Computed values

r2SCAN meta-GGA predicts that AgAu7CuSn2 (space group Cm) (remark: doubtful: the cell and its end members may not have kept one structure) has an energy of mixing from Au8CuSn2 and Ag8CuSn2 in the C2/m structure of -15.29 meV/atom.